Task: estimate the PBEsol on HSE06 geometries result for the Sc–Ti complex (ScHf–TiHf) in monoclinic hafnium oxide (P21/c, no. 14) (charge 0, spin 1/2, about C1 symmetry, nucleus: O with 3 Hf at 2.05 to 2.20 Å, 2.6 Å from the atom with the most spin) (remark: a lower, rearranged state exists).
Answer: isotropic ¹⁷O hyperfine coupling a -10.5 MHz, axial ¹⁷O hyperfine coupling b (A∥ = a + 2b) -17.2 MHz, quadrupole coupling eQVzz/h of ¹⁷O -1.93 MHz and net spin on the atom (in its Voronoi cell) 0.111 electrons

Q: What does PBEsol on HSE06 geometries give for the Mg–Cu complex (Mg_Al–Cu_i) in alpha-alumina (R-3c, no. 167) (charge +1, spin 1/2, about C1 symmetry, nucleus: O with 4 Al at 1.93 to 2.07 Å and 1 Cu at 1.95 Å, 1.95 Å from the atom with the most spin)?
A: The isotropic ¹⁷O hyperfine coupling a is -29.1 MHz, the axial ¹⁷O hyperfine coupling b (A∥ = a + 2b) is -17.7 MHz, the quadrupole coupling eQVzz/h of ¹⁷O is 2.46 MHz and the net spin on the atom (in its Voronoi cell) is 0.101 electrons.

Q: What does DD-PBE0 on HSE06 geometries give for the Ga–La complex (GaZr–LaZr) in monoclinic zirconia (P21/c, no. 14) (charge -1, spin 1/2, about C1 symmetry, nucleus: O with 3 Zr at 2.06 to 2.14 Å, 2.71 Å from the atom with the most spin) (remark: this charge is never the stable one)?
A: The isotropic ¹⁷O hyperfine coupling a is -4.59 MHz, the axial ¹⁷O hyperfine coupling b (A∥ = a + 2b) is -3.49 MHz, the quadrupole coupling eQVzz/h of ¹⁷O is -0.54 MHz and the net spin on the atom (in its Voronoi cell) is 0.019 electrons.